DFT results

DFT-HSE06 predicts that the complex formed by Cl at the C position and Ti at the Si position in 4H-SiC (4H polytype, charge +1, spin 1, on the quasi-cubic site of C and the quasi-cubic site of Si, about Cs symmetry, nucleus: C with 4 Si at 1.87 to 1.89 Å, 5.98 Å from the atom with the most spin) (remark: the ground state is unsure) has a smallest-magnitude principal value of the ¹³C hyperfine tensor of 13.5 MHz, a principal ¹³C hyperfine coupling constant of intermediate magnitude of 13.6 MHz, a ¹³C hyperfine tensor eigenvalue with the largest absolute value of 15.7 MHz and a core-polarization contribution to the ¹³C isotropic hyperfine coupling constant of -0.09 MHz.
DFT-HSE06 gives the complex formed by a substitutional B impurity and a substitutional Ge impurity in cubic diamond (C) (charge 0, spin 1/2, about C3v symmetry, nucleus: C with 4 C at 1.52 to 1.55 Å, 5.35 Å from the atom with the most spin, mean of 3 alike) a smallest-magnitude principal value of the ¹³C hyperfine tensor of 2.36 MHz, a principal ¹³C hyperfine coupling constant of intermediate magnitude of 2.47 MHz, a ¹³C hyperfine tensor eigenvalue with the largest absolute value of 5.35 MHz and a core-polarization contribution to the ¹³C isotropic hyperfine coupling constant of -0.82 MHz.